{"compound": "a-HfO₂ (6.7 OH/nm²)", "system": "reaction [C7H17NO2Si]H* + Hf(NMe2)4 → [C7H17NO2Si]Hf(NMe2)3* + HNMe2 (Hf(NMe2)4 = tetrakis(dimethylamido)hafnium) at a full inhibitor layer of (3-aminopropyl)triethoxysilane (bound by APTES + H* → SiC7H18NO2* + C2H6O; 1.7 per nm²), less one molecule per cell,, in-plane cell area 1.19 nm²", "method": "r2SCAN+rVV10", "remark": "one patch of a glass that a learned potential made; the reference layer relaxed to a lower form", "atoms-in-molecules (AIM) charge of the reacting H atom at the transition state [e]": 0.47, "atoms-in-molecules (AIM) charge of the reacting Hf atom at the transition state [e]": 2.40}